Computed values

When the H_i× defect in monoclinic SiGe in #8 (32-atom cell, Ge-rich) is calculated with DFT-r2SCAN, the formation enthalpy is 1.72 eV.